WC run on monoclinic PtSTe (Cm) (remark: doubtful: it includes the strain energy of another functional's geometry) finished: energy relative to the P21/m order = 12.97 meV/atom
PET-OMat-S (machine-learned potential) run on monoclinic CoNi2Al3 (C2/m) finished: energy relative to the P21/m order = 8.595 meV/atom
r²SCAN run on monoclinic PtPdSi2 (Cc) (remark: doubtful: it includes the strain energy of another functional's geometry) finished: energy relative to the P21/m order = 2.874 meV/atom
PET-OMAD-S (machine-learned potential) run on monoclinic HfTi3Si4 (Pm), Pm ordered phase, 30% dissimilar pairs finished: energy relative to the P21/m order = -3.664 meV/atom
r²SCAN run on monoclinic BiSbSeTe2 (Cm) (remark: doubtful: it includes the strain energy of another functional's geometry) finished: energy relative to the P21/m order = 2.199 meV/atom
PBE+D3(BJ) run on monoclinic Sn2S3Se (P2/m) finished: energy relative to the P21/m order = 0.989 meV/atom
PET-OMat-S+D3(BJ) (machine-learned potential) run on rhombohedral BiSbTe3 (R3m), R3m ordered phase, 50% dissimilar pairs finished: energy relative to the P21/m order = 0.539 meV/atom
PBE+D3(BJ) run on monoclinic Hf2Se3Te (Cm), P3m1 atomic arrangement finished: energy relative to the P21/m order = -3.442 meV/atom